When the unimolecular decomposition of CHFBrI(g) to CHFI(g) and Br(g) is calculated with PBE0-D3(BJ)//ωB97X-D3(BJ) (remark: not checked against measurements), the dissociation energy at 0 K is 2.70 eV.